First-principles data

Within r²SCAN+U, Ba2NpVO6 (C2/m, monoclinic) is found to have a net magnetization of 0.00 μB/atom.
LaPO4 (lanthanum phosphate) (Pnma, orthorhombic) was studied in r²SCAN, where its b-axis hole effective mass equals 1.3 m_0, its hole effective mass along the c axis equals 1.5 m_0 and its m_h* (∥ a) equals 18 m_0.
Within r²SCAN, LiNb(PO4)2 (C2/m, monoclinic) is found to have an enthalpy of formation of -2.55 eV per atom.
Within r²SCAN, Sr2IrAl3 (P6_3/mmc, hexagonal) is found to have an interband part of Im ε(ω) at a photon energy of 3 eV of 11 and an interband part of Im ε(ω) at a photon energy of 5 eV of 5.7.
Na5CuF8 (Cmmm, orthorhombic) was studied in r²SCAN, where its average volume of sodium atoms by Bader partitioning equals 8.2 Å³, its average volume of copper atoms by Bader partitioning equals 7.0 Å³ and its average volume of fluorine atoms by Bader partitioning equals 16.7 Å³.
Within r²SCAN+rVV10, Cu3(SeO3)2Cl2 (C2/m, monoclinic) is found to have a net magnetization of 0.00 μB/atom.
Sr2Al2Ge3 (C2/m) was studied in r²SCAN, where its shortest Ge–Ge distance equals 2.44 Å, its nearest-neighbour Al–Ge distance equals 2.56 Å and its nearest-neighbour Sr–Ge distance equals 3.13 Å.
Mn3Fe4 (I4/mmm) was studied in r²SCAN, where its spectral width of the hyperbolic regime equals 0.00 eV and its average interband contribution to Im(ε) in the 800–2500 nm range equals 49.
Within r²SCAN+U shifted to the HSE06 gap, NiP2O6 (nickel metaphosphate) (C2/c, monoclinic) is found to have a refractive index at 589 nm nearly normal to the bc plane of 1.65, an index of refraction along b at a wavelength of 589 nm of 1.66 and a principal refractive index at 589 nm (axis inclined 10° to c) of 1.67.
L12 NiPt3 (Pm-3m, cubic) was studied in r²SCAN, where its stiffness coefficient c11 equals 351 GPa, its stiffness coefficient c12 equals 206 GPa and its stiffness coefficient c44 equals 115 GPa.
Y2In3Ga2 (Cmmm, orthorhombic) was studied in r²SCAN, where its shortest Ga–Ga distance equals 2.46 Å, its nearest-neighbour In–Ga distance equals 2.69 Å, its shortest In–In distance equals 2.94 Å and its nearest-neighbour Y–Ga distance equals 3.06 Å.
Ta2NbMn (P4/mmm, tetragonal) was studied in r²SCAN, where its Ta 5d PDOS per atom integrated over occupied states equals 4.0, its normalized first moment of the occupied Ta 5d projected density of states about E_F equals -2.24 eV, its Nb 4d PDOS per atom integrated over occupied states equals 4.3, its normalized first moment of the occupied Nb 4d projected density of states about E_F equals -1.95 eV, its Mn 3d PDOS per atom integrated over occupied states equals 5.9 and its normalized first moment of the occupied Mn 3d projected density of states about E_F equals -1.72 eV.
Within HSE06, CaLaAgFeO6 (P1, triclinic) is found to have a maximum absolute local magnetic moment on Fe (atomic-sphere integration) of 3.29 μ_B.
La3PdAu2Hg2In (Amm2, orthorhombic) was studied in r²SCAN, where its volume per atom equals 24.8 A^3/atom.
ordered Hf0.25Zr0.75Co2 (R3m, rhombohedral) was studied in r²SCAN, where its shortest Co–Co distance equals 2.44 Å, its nearest-neighbour Zr–Co distance equals 2.86 Å and its nearest-neighbour Hf–Co distance equals 2.87 Å.
Nb5Si2Sb (I4/mcm, tetragonal) was studied in r²SCAN, where its stiffness coefficient c11 equals 354 GPa, its stiffness coefficient c12 equals 114 GPa, its stiffness coefficient c13 equals 115 GPa, its stiffness coefficient c33 equals 304 GPa, its stiffness coefficient c44 equals 112 GPa and its stiffness coefficient c66 equals 101 GPa.
ordered YTe0.75S0.25 (Cmmm, orthorhombic) was studied in r²SCAN+rVV10, where its ε′(633 nm) equals -1.6 and its dielectric loss factor ε″ at 633 nm wavelength equals 8.5.
Ba4Ga2O7 (P2_1/c, monoclinic) was studied in r²SCAN shifted to the HSE06 gap, where its long-wavelength refractive index equals 1.87, its ion-clamped dielectric constant equals 3.51, its index of refraction at 589 nm equals 1.91, its optical birefringence (λ → ∞) equals 0.013, its refractive-index anisotropy at 589 nm equals 0.013 and its Abbe's number equals 38.
Sn4TeSeS2 (P2/m) was studied in r²SCAN+rVV10, where its volume per atom equals 26.6 A^3/atom.
Within r²SCAN, CaZnOS (Pca21) is found to have a magnitude of C_Q(Zn) of 16.5 MHz, a highest NQR transition frequency for Zn of 4.87 MHz, an electric field gradient V_zz at O of -5.04 ×10²¹ V/m², an O-site field-gradient asymmetry parameter of 0.35, a magnitude of C_Q(O) of 3.12 MHz and a highest NQR transition frequency for O of 0.915 MHz.
Mg3SiO4F2 (Pnma, orthorhombic) was studied in r²SCAN + spin-orbit coupling, where its spin-splitting energy ΔE (VB) equals 0.00 meV, its linear-in-k valence-band spin-splitting parameter equals 0.00 eV Å, its conduction-band spin splitting equals 0.00 meV and its spin-splitting coefficient α for conduction electrons equals 0.00 eV Å.
SrCr2O4 (P2_1/m, monoclinic) was studied in r²SCAN+U shifted to the HSE06 gap, where its direct absorption edge (α = 1 μm⁻¹) equals 4.17 eV, its theoretical onset energy in excess of the band gap E_g equals 0.15 eV, its direct absorption edge (α = 10 μm⁻¹) equals 4.32 eV, its absorption coefficient at 589 nm from direct transitions equals 0.00 per μm and its ideal PCE at 0.5 μm absorber thickness (direct transitions only) equals 0.0 %.
Within r²SCAN, Ba4Rh3C5 (C2/m, monoclinic) is found to have a resistivity × MFP, worst axis of 303 ×10⁻¹⁶ Ω m².
Within r²SCAN, La4Sn5Si2 (P2/m, monoclinic) is found to have an interband part of Im ε(ω) at a photon energy of 0.5 eV of 87, an interband part of Im ε(ω) at a photon energy of 0.75 eV of 53, an interband part of Im ε(ω) at a photon energy of 1 eV of 40, an interband part of Im ε(ω) at a photon energy of 1.25 eV of 30, an interband part of Im ε(ω) at a photon energy of 1.5 eV of 24 and an interband part of Im ε(ω) at a photon energy of 2 eV of 18.
Within r²SCAN shifted to the HSE06 gap, MgInCrS4 (Imma) is found to have a refractive index along the a axis at 589 nm of 2.72, an index of refraction along b at a wavelength of 589 nm of 2.63 and a n (E ∥ c, λ = 589 nm) of 2.66.
Within r²SCAN, CaZn2Ga6 (P4/mmm, tetragonal) is found to have a resistivity × MFP, worst axis of 16.6 ×10⁻¹⁶ Ω m².
Zr2MnPd9 (P4/mmm, tetragonal) was studied in r²SCAN, where its enthalpy of formation equals -0.70 eV per atom.
RhPd6Ag (P4/mmm, tetragonal) was studied in r²SCAN, where its theoretical band gap equals 0.00 eV.
Within r²SCAN+U, Ba3CaU2O9 (P-3m1, trigonal) is found to have an average volume of barium atoms by Bader partitioning of 25.0 Å³, an average volume of calcium atoms by Bader partitioning of 10.9 Å³, an average volume of uranium atoms by Bader partitioning of 14.8 Å³ and an average volume of oxygen atoms by Bader partitioning of 15.2 Å³.
Within r²SCAN, CsSi (cesium monosilicide) (I4_1/acd, tetragonal) is found to have a shortest Si–Si distance of 2.41 Å and a nearest-neighbour Cs–Si distance of 3.74 Å.
ZrTi2SnC (P4/mmm, tetragonal) was studied in r²SCAN, where its interband part of Im ε(ω) at a photon energy of 0.5 eV equals 56, its interband part of Im ε(ω) at a photon energy of 0.75 eV equals 39, its interband part of Im ε(ω) at a photon energy of 1 eV equals 29, its interband part of Im ε(ω) at a photon energy of 1.25 eV equals 22, its interband part of Im ε(ω) at a photon energy of 1.5 eV equals 18 and its interband part of Im ε(ω) at a photon energy of 2 eV equals 18.
Within r²SCAN, Ca2CoNi2As3 (Immm) is found to have a 3d-projected local density of states at the Fermi level per eV per calcium atom of 0.18, a 3d-projected local density of states at the Fermi level per eV per cobalt atom of 0.64, a 3d-projected local density of states at the Fermi level per eV per nickel atom of 0.86, a 4s-projected local density of states at the Fermi level per eV per arsenic atom of 0.019 and a 4p-projected local density of states at the Fermi level per eV per arsenic atom of 0.29.